Relaxed structures from a DFT study of As on Ga's site at the Ga core of the perfect 60° dislocation in GaAs (F-43m)

They can include metastable forms and reference structures, such as a clean host or a free molecule. Learned potentials proposed many of the starting structures, and made any amorphous part.

The defect in the dipole's cell (As289Ga287, charge +2), relaxed in r2SCAN:
576
Lattice="18.9511 -19.7375 -0.8986 22.6495 19.7375 0.508 0 0 16.0337" pbc="T T T"
As 24.878 -0.431 -0.191
As 23.026 -3.703 0.011
Ga 18.336 -2.88 -0.01
Ga 25.339 -2.872 0.019
Ga 23.19 -6.168 0.137
As 16.094 -3.755 0.079
As 20.644 -16.855 0.203
Ga 23.024 -16.021 0.201
As 23.189 -13.554 0.233
Ga 25.554 -12.762 0.249
As 25.609 -10.271 0.228
Ga 20.932 -9.45 0.219
As 20.88 -6.988 0.159
As 27.963 -6.919 0.202
Ga 16.267 -6.197 0.218
As 30.355 -3.448 0.173
Ga 16.12 -16.039 0.259
As 16.275 -13.584 0.326
Ga 18.58 -12.74 0.262
As 18.626 -10.283 0.265
Ga 27.956 -9.439 0.269
Ga 30.309 -6.003 0.264
Ga 14.064 -9.492 0.385
As 14.009 -7.067 0.387
Ga 11.646 -3.013 0.406
As 11.137 -0.641 0.381
As 11.777 -10.306 0.519
Ga 32.896 -2.794 0.453
Ga 9.476 -6.366 0.62
As 33.593 -0.388 0.591
As 40.448 -0.438 0.639
Ga 35.978 0.426 0.642
As 7.162 -7.045 0.728
As 9.472 -3.984 0.747
As 36.458 2.859 0.831
Ga 5.173 -2.85 0.876
Ga 1.209 0.445 1.034
Ga 32.137 3.927 1.045
Ga 34.429 7.021 0.97
As 5.707 -0.434 1.068
Ga 8.131 0.337 1.065
As 8.818 2.747 1.136
As 32.11 6.324 1.089
Ga 29.812 10.286 1.172
Ga 11.354 3.453 1.266
As 11.313 6.002 1.25
Ga 13.649 6.921 1.328
Ga 27.542 7.103 1.266
As 13.657 9.44 1.273
As 27.513 9.517 1.268
Ga 16.003 10.261 1.344
As 16.069 12.746 1.337
Ga 25.329 13.598 1.344
As 29.901 3.08 1.444
As 18.403 6.15 1.415
As 25.307 6.184 1.38
Ga 20.708 6.981 1.418
As 20.667 9.443 1.381
Ga 22.97 10.283 1.36
As 23.027 12.742 1.38
Ga 18.426 13.547 1.385
As 18.634 16.012 1.436
As 25.505 16.05 1.419
As 14.446 -0.538 1.544
As 16.252 2.834 1.468
As 23.212 2.86 1.531
Ga 18.556 3.684 1.503
Ga 25.454 3.736 1.474
Ga 21.004 16.862 1.453
As 21.357 -0.443 1.747
Ga 16.678 0.388 1.67
Ga 23.613 0.419 1.739
As 28.37 -0.339 1.843
As 19.517 -3.716 2.017
Ga 21.799 -2.883 1.981
As 26.632 -3.624 2.067
Ga 14.932 -2.922 2.063
Ga 29.011 -2.777 2.129
Ga 19.536 -16.02 2.214
Ga 22.043 -12.728 2.237
As 22.099 -10.261 2.226
Ga 24.432 -9.443 2.221
As 17.421 -7.014 2.223
As 24.402 -6.963 2.158
Ga 19.702 -6.172 2.153
Ga 26.734 -6.119 2.183
As 17.202 -16.884 2.25
As 19.712 -13.561 2.26
Ga 15.177 -12.738 2.343
As 29.119 -10.318 2.292
Ga 17.483 -9.463 2.273
As 31.48 -6.893 2.302
As 15.198 -10.302 2.375
Ga 12.874 -6.263 2.407
Ga 33.862 -6.145 2.436
As 12.747 -3.851 2.393
Ga 10.64 -9.516 2.542
As 34.036 -3.666 2.47
Ga 36.468 -2.877 2.544
As 10.616 -7.119 2.599
As 37.021 -0.449 2.64
Ga 32.739 0.66 2.584
As 30.278 0.944 2.646
Ga 39.382 0.416 2.65
Ga 6.074 -6.202 2.756
Ga 8.464 -3.087 2.792
As 6.162 -3.771 2.858
Ga 35.459 3.769 2.863
As 2.273 -0.409 3.041
As 33.163 3.047 3.012
As 35.534 6.196 2.95
As 9.048 -0.721 3.093
Ga 4.649 0.442 3.072
As 5.202 2.868 3.104
Ga 7.651 3.625 3.135
Ga 30.979 7.129 3.108
As 7.758 6.115 3.16
Ga 10.138 6.891 3.234
As 30.964 9.529 3.155
As 12.667 2.708 3.31
Ga 28.704 4.035 3.339
As 28.672 6.415 3.278
Ga 12.489 10.314 3.257
Ga 26.387 10.317 3.295
As 26.424 12.752 3.333
Ga 13.148 0.242 3.427
Ga 14.988 3.636 3.428
As 14.877 6.121 3.357
As 21.879 6.159 3.429
Ga 17.205 6.962 3.404
Ga 24.158 7.009 3.385
As 17.18 9.439 3.361
As 24.109 9.459 3.359
Ga 19.507 10.26 3.384
As 19.573 12.727 3.393
Ga 21.9 13.565 3.393
Ga 24.434 16.896 3.437
As 19.765 2.856 3.534
As 26.598 2.897 3.476
Ga 22.04 3.701 3.519
As 22.102 16.025 3.454
As 17.901 -0.443 3.721
Ga 20.166 0.409 3.719
Ga 27 0.449 3.745
As 24.775 -0.438 3.782
As 23.014 -3.711 4.015
Ga 18.339 -2.877 3.998
Ga 25.321 -2.867 4.025
Ga 23.185 -6.173 4.145
As 16.097 -3.749 4.087
As 20.642 -16.858 4.214
Ga 23.022 -16.022 4.211
As 23.189 -13.555 4.242
As 25.609 -10.27 4.236
Ga 20.93 -9.452 4.227
As 20.876 -6.991 4.166
As 27.965 -6.913 4.213
Ga 16.273 -6.191 4.226
As 30.365 -3.434 4.199
Ga 16.119 -16.04 4.266
As 16.274 -13.586 4.334
Ga 25.554 -12.761 4.258
Ga 18.578 -12.741 4.27
As 18.624 -10.285 4.273
Ga 27.956 -9.435 4.276
Ga 30.31 -5.994 4.278
Ga 14.074 -9.477 4.393
As 14.015 -7.055 4.395
Ga 11.646 -3.012 4.415
As 11.138 -0.639 4.389
As 11.789 -10.28 4.524
Ga 32.917 -2.757 4.461
Ga 9.478 -6.364 4.63
As 33.579 -0.353 4.619
Ga 35.957 0.417 4.645
As 7.164 -7.041 4.739
As 40.43 -0.436 4.663
As 9.473 -3.982 4.756
As 36.464 2.849 4.841
Ga 5.174 -2.85 4.886
Ga 32.114 4.002 5.048
Ga 34.447 7.055 4.971
As 5.71 -0.435 5.079
Ga 8.134 0.337 5.075
Ga 1.198 0.443 5.051
As 8.82 2.747 5.145
As 32.132 6.385 5.08
Ga 29.812 10.289 5.185
As 29.826 3.334 5.32
Ga 11.356 3.453 5.275
As 11.314 6.002 5.259
Ga 13.65 6.921 5.338
Ga 27.534 7.125 5.317
As 13.658 9.441 5.283
As 27.509 9.536 5.3
Ga 30.223 0.979 5.405
As 18.404 6.149 5.424
As 25.303 6.191 5.391
Ga 20.709 6.98 5.427
As 20.669 9.442 5.391
Ga 16.003 10.264 5.356
Ga 22.972 10.282 5.371
As 23.029 12.74 5.39
As 16.067 12.752 5.353
Ga 18.425 13.551 5.398
Ga 25.33 13.597 5.354
As 25.508 16.048 5.429
As 16.252 2.834 5.477
As 23.203 2.861 5.544
Ga 18.556 3.684 5.513
Ga 25.44 3.743 5.455
As 18.625 16.017 5.455
Ga 20.997 16.863 5.466
As 14.447 -0.538 5.553
Ga 16.679 0.388 5.679
As 21.359 -0.44 5.768
As 28.249 -0.327 5.767
Ga 23.616 0.421 5.764
As 19.518 -3.715 6.026
Ga 21.799 -2.881 5.991
As 26.609 -3.645 6.068
Ga 14.932 -2.921 6.072
Ga 28.949 -2.73 6.104
Ga 19.529 -16.022 6.224
Ga 22.039 -12.731 6.246
As 22.094 -10.265 6.234
Ga 24.426 -9.449 6.23
As 17.422 -7.013 6.232
As 24.393 -6.972 6.165
Ga 19.703 -6.171 6.162
Ga 26.721 -6.127 6.191
As 17.193 -16.887 6.261
As 19.707 -13.563 6.268
Ga 15.172 -12.738 6.349
As 29.118 -10.317 6.299
Ga 17.484 -9.462 6.281
As 31.479 -6.891 6.311
As 15.199 -10.301 6.382
Ga 12.875 -6.262 6.416
Ga 33.856 -6.126 6.449
As 12.747 -3.85 6.402
As 34.015 -3.642 6.496
Ga 32.41 0.709 6.523
Ga 10.642 -9.516 6.552
As 10.616 -7.119 6.609
Ga 36.446 -2.869 6.56
As 36.963 -0.437 6.671
Ga 39.344 0.415 6.673
Ga 6.076 -6.201 6.768
Ga 8.466 -3.086 6.801
Ga 35.425 3.771 6.849
As 6.164 -3.771 6.868
As 35.53 6.197 6.949
As 2.274 -0.413 7.05
As 33.14 3.032 6.975
As 9.051 -0.721 7.102
Ga 4.65 0.44 7.081
As 5.202 2.867 7.113
Ga 7.651 3.625 7.143
Ga 30.987 7.126 7.118
As 7.758 6.115 7.168
Ga 10.138 6.892 7.241
As 30.965 9.526 7.167
As 12.668 2.707 7.319
Ga 28.713 3.989 7.339
As 28.689 6.384 7.313
Ga 12.488 10.316 7.264
Ga 26.382 10.33 7.319
Ga 13.15 0.241 7.437
Ga 14.989 3.636 7.438
As 14.878 6.12 7.367
As 21.877 6.16 7.441
Ga 17.206 6.962 7.414
Ga 24.155 7.009 7.398
As 17.181 9.439 7.371
As 24.109 9.46 7.372
Ga 19.509 10.26 7.394
As 19.575 12.726 7.402
As 26.423 12.761 7.35
Ga 21.902 13.564 7.402
Ga 24.436 16.891 7.448
As 19.763 2.855 7.546
As 26.578 2.934 7.481
Ga 22.037 3.704 7.53
As 22.102 16.023 7.463
As 17.896 -0.445 7.732
Ga 20.159 0.408 7.732
Ga 27.066 0.524 7.727
As 24.839 -0.417 7.798
As 23.019 -3.703 8.024
Ga 18.338 -2.879 8.007
Ga 25.327 -2.859 8.028
As 16.096 -3.752 8.096
As 20.639 -16.858 8.221
Ga 23.02 -16.022 8.219
As 25.607 -10.273 8.244
Ga 20.93 -9.452 8.235
As 20.877 -6.989 8.175
As 27.958 -6.92 8.217
Ga 16.271 -6.194 8.235
Ga 23.187 -6.168 8.152
As 30.327 -3.433 8.182
Ga 16.1 -16.042 8.269
As 16.268 -13.586 8.341
As 23.187 -13.556 8.25
Ga 25.553 -12.763 8.266
Ga 18.574 -12.743 8.277
As 18.624 -10.285 8.281
Ga 27.954 -9.439 8.284
Ga 30.297 -5.988 8.277
Ga 14.07 -9.484 8.4
As 14.013 -7.061 8.403
Ga 11.647 -3.012 8.425
As 11.14 -0.639 8.4
As 11.785 -10.294 8.531
Ga 32.852 -2.718 8.473
Ga 9.478 -6.364 8.639
As 33.372 -0.274 8.588
Ga 35.825 0.445 8.645
As 7.165 -7.044 8.75
As 40.428 -0.438 8.664
As 9.474 -3.983 8.766
As 36.434 2.86 8.837
Ga 5.175 -2.852 8.896
Ga 32.137 3.952 9.017
Ga 34.44 7.037 8.975
As 5.712 -0.437 9.087
Ga 8.135 0.336 9.084
Ga 1.196 0.444 9.055
As 32.129 6.344 9.086
As 8.82 2.747 9.153
Ga 29.815 10.287 9.196
As 29.893 3.136 9.254
Ga 11.355 3.453 9.283
As 11.313 6.003 9.267
Ga 13.65 6.921 9.345
Ga 27.541 7.122 9.327
As 13.657 9.442 9.29
As 27.512 9.532 9.315
As 18.405 6.148 9.435
As 25.306 6.196 9.405
Ga 20.71 6.979 9.44
As 20.669 9.441 9.402
Ga 16.001 10.267 9.362
Ga 22.972 10.281 9.383
As 23.03 12.739 9.401
As 16.066 12.755 9.357
Ga 18.424 13.553 9.405
Ga 25.332 13.594 9.372
As 25.509 16.046 9.441
As 16.253 2.833 9.488
Ga 18.557 3.683 9.525
Ga 25.435 3.748 9.476
As 18.624 16.018 9.458
Ga 20.995 16.861 9.472
As 14.448 -0.539 9.564
As 23.203 2.86 9.554
Ga 16.681 0.387 9.692
As 21.367 -0.44 9.774
As 28.265 -0.362 9.786
Ga 23.627 0.42 9.759
As 19.519 -3.714 10.035
Ga 21.8 -2.881 9.999
As 26.606 -3.657 10.075
Ga 14.933 -2.923 10.082
Ga 28.953 -2.774 10.124
Ga 30.246 0.905 10.103
Ga 19.522 -16.023 10.228
As 22.092 -10.267 10.242
Ga 24.425 -9.453 10.238
As 17.422 -7.012 10.24
As 24.39 -6.976 10.173
Ga 19.703 -6.171 10.17
Ga 26.719 -6.138 10.198
As 17.182 -16.885 10.263
As 19.704 -13.564 10.276
Ga 22.036 -12.733 10.253
As 29.118 -10.318 10.307
Ga 17.484 -9.461 10.29
As 31.476 -6.887 10.311
Ga 15.176 -12.734 10.359
As 15.199 -10.298 10.391
Ga 12.874 -6.267 10.424
Ga 33.852 -6.119 10.447
As 12.748 -3.854 10.41
As 34.01 -3.63 10.478
Ga 10.641 -9.524 10.559
As 10.616 -7.126 10.617
Ga 36.442 -2.861 10.559
As 36.934 -0.424 10.637
Ga 39.326 0.419 10.659
Ga 32.564 0.714 10.737
Ga 6.076 -6.206 10.778
Ga 8.464 -3.089 10.81
As 6.163 -3.775 10.878
Ga 35.45 3.782 10.868
As 33.163 3.07 10.999
As 35.534 6.205 10.962
As 9.048 -0.723 11.111
As 2.275 -0.409 11.052
Ga 4.651 0.442 11.086
As 5.202 2.868 11.12
Ga 30.998 7.107 11.118
Ga 7.651 3.625 11.151
As 7.758 6.115 11.176
Ga 10.138 6.891 11.249
As 30.966 9.51 11.174
As 12.666 2.706 11.327
Ga 28.761 3.922 11.269
As 28.712 6.325 11.297
Ga 12.487 10.319 11.27
Ga 26.392 10.309 11.34
Ga 13.146 0.239 11.445
Ga 14.986 3.635 11.446
As 14.876 6.12 11.374
Ga 17.203 6.962 11.421
Ga 24.16 7.009 11.41
As 17.179 9.438 11.376
As 24.111 9.458 11.385
Ga 19.506 10.261 11.4
As 19.574 12.727 11.407
As 26.427 12.746 11.366
Ga 21.9 13.564 11.41
As 26.601 2.913 11.478
Ga 22.044 3.7 11.544
As 21.882 6.157 11.453
As 22.103 16.024 11.467
Ga 24.434 16.897 11.453
As 19.769 2.854 11.558
As 17.907 -0.443 11.743
Ga 20.175 0.409 11.744
Ga 27.044 0.492 11.743
As 24.825 -0.436 11.808
As 23.017 -3.708 12.034
Ga 18.34 -2.878 12.017
Ga 25.328 -2.875 12.038
As 16.098 -3.752 12.105
As 20.637 -16.856 12.226
Ga 23.019 -16.022 12.225
Ga 20.929 -9.453 12.244
As 20.876 -6.991 12.183
As 27.96 -6.922 12.225
Ga 16.271 -6.194 12.244
Ga 23.185 -6.173 12.162
As 30.342 -3.441 12.2
Ga 16.109 -16.039 12.284
As 23.187 -13.556 12.257
Ga 25.553 -12.764 12.273
Ga 18.575 -12.742 12.287
As 18.623 -10.285 12.29
As 25.607 -10.273 12.252
Ga 27.955 -9.441 12.292
Ga 30.304 -5.998 12.287
As 16.27 -13.585 12.351
Ga 14.069 -9.485 12.41
As 14.013 -7.062 12.413
Ga 11.645 -3.017 12.432
As 11.137 -0.644 12.407
As 11.784 -10.296 12.542
Ga 32.885 -2.754 12.485
Ga 9.476 -6.372 12.648
As 40.424 -0.433 12.653
As 33.528 -0.335 12.683
Ga 35.925 0.434 12.678
As 7.163 -7.057 12.758
As 9.471 -3.989 12.774
Ga 5.174 -2.849 12.902
As 36.448 2.863 12.858
Ga 32.137 3.954 13.044
Ga 34.441 7.035 12.989
As 5.711 -0.435 13.093
Ga 8.134 0.338 13.091
Ga 1.194 0.445 13.054
As 32.128 6.344 13.102
As 8.82 2.748 13.161
Ga 29.816 10.272 13.202
As 29.902 3.097 13.25
Ga 11.354 3.454 13.291
As 11.313 6.003 13.275
Ga 27.578 7.041 13.339
As 13.656 9.442 13.296
As 27.529 9.472 13.325
As 18.402 6.148 13.44
As 25.316 6.184 13.414
Ga 13.649 6.922 13.353
Ga 20.706 6.98 13.444
As 20.665 9.442 13.407
Ga 16.001 10.266 13.366
Ga 22.967 10.282 13.39
As 23.028 12.741 13.407
As 16.066 12.754 13.355
Ga 18.423 13.554 13.408
Ga 25.327 13.603 13.372
As 25.507 16.053 13.445
As 16.25 2.832 13.495
Ga 18.554 3.683 13.531
Ga 25.462 3.74 13.477
As 18.625 16.021 13.455
Ga 20.996 16.865 13.475
As 14.444 -0.541 13.569
As 23.225 2.856 13.565
Ga 16.676 0.386 13.695
As 21.385 -0.438 13.792
As 28.283 -0.376 13.793
Ga 23.653 0.418 13.786
As 19.522 -3.713 14.044
Ga 21.805 -2.881 14.01
As 26.608 -3.664 14.087
Ga 14.93 -2.925 14.089
Ga 28.957 -2.789 14.137
Ga 30.296 0.852 14.054
Ga 19.532 -16.021 14.239
Ga 24.426 -9.453 14.246
As 17.423 -7.013 14.249
As 24.391 -6.977 14.182
Ga 19.704 -6.17 14.18
Ga 26.721 -6.143 14.206
As 17.197 -16.884 14.274
As 19.708 -13.562 14.285
Ga 22.039 -12.732 14.262
As 22.094 -10.266 14.251
As 29.118 -10.318 14.317
Ga 17.484 -9.461 14.299
As 31.48 -6.895 14.322
Ga 15.175 -12.735 14.37
As 15.198 -10.3 14.401
Ga 12.871 -6.27 14.433
As 12.745 -3.856 14.419
Ga 33.86 -6.142 14.456
As 34.032 -3.662 14.488
Ga 10.637 -9.531 14.569
As 10.613 -7.131 14.626
Ga 36.464 -2.875 14.569
As 37.008 -0.445 14.659
Ga 39.374 0.417 14.674
Ga 32.6 0.7 14.73
Ga 6.074 -6.203 14.781
Ga 8.464 -3.088 14.817
As 6.162 -3.773 14.883
Ga 35.447 3.78 14.885
As 33.157 3.06 15.022
As 35.532 6.202 14.976
As 9.048 -0.722 15.118
As 2.272 -0.407 15.056
Ga 4.649 0.443 15.092
As 5.201 2.869 15.127
Ga 30.997 7.098 15.134
Ga 7.65 3.625 15.159
As 7.758 6.115 15.184
As 30.962 9.501 15.186
As 12.666 2.707 15.335
Ga 28.8 3.804 15.325
As 28.741 6.241 15.341
Ga 10.138 6.891 15.258
Ga 12.488 10.314 15.28
Ga 26.386 10.321 15.316
As 14.876 6.121 15.382
Ga 17.203 6.963 15.428
Ga 24.155 7.004 15.413
As 17.178 9.439 15.382
As 24.11 9.456 15.386
Ga 19.505 10.261 15.407
As 19.572 12.728 15.413
As 26.423 12.754 15.358
Ga 21.899 13.567 15.416
Ga 13.148 0.241 15.452
As 26.601 2.904 15.504
Ga 14.986 3.636 15.453
Ga 22.044 3.702 15.544
As 21.877 6.158 15.454
As 22.102 16.026 15.473
Ga 24.434 16.898 15.46
As 19.767 2.855 15.56
As 17.895 -0.446 15.744
Ga 20.158 0.408 15.742
Ga 27.113 0.506 15.768
